DFT results

AlGa4NP4 [P1], -0.8% biaxial strain in the (001) plane | DFT-PBEsol (remark: doubtful) | effective mass of electrons: 0.34 mₑ
monoclinic BaSbO3 [C2/m], +0.75% uniaxial deformation along [001] | DFT-HSE06 (remark: doubtful) | effective mass of electrons: 0.28 mₑ
orthorhombic F (elemental fluorine) [Pbca] | SCAN+rVV10 | effective mass of electrons: 3.33 mₑ
monoclinic HfCl4 (hafnium(IV) chloride) [P2/c], biaxially strained by +2% in the (001) plane | rVV10 | effective mass of electrons: 2.50 mₑ
Tl2SnCl6 [Fm-3m], +0.75% biaxial strain in the (001) plane | DFT (LDA) | effective mass of electrons: 0.36 mₑ
orthorhombic Al4InP2Sb3 [Imm2], +1.5% uniaxial deformation along [001] | DFT-PBEsol (remark: doubtful) | effective mass of electrons: 0.14 mₑ
AgGaSe2O8 [C2/m] | DFT-r2SCAN | effective mass of electrons: 0.42 mₑ
C13H10N4Te5 [C2] | r2SCAN+D3(BJ) (remark: doubtful) | effective mass of electrons: 3.86 mₑ
KMnCl3 [Pm-3m] | DFT-HSE06 | effective mass of electrons: 0.34 mₑ
rhombohedral BiAlO3, -1.2% uniaxial deformation along [11-20] | DFT-r2SCAN | effective mass of electrons: 0.37 mₑ
trigonal PbHgZnSe3 [P3m1] | DFT-r2SCAN | effective mass of electrons: 0.15 mₑ
rhombohedral COSe [R3m] | rVV10 (remark: doubtful) | effective mass of electrons: 1.27 mₑ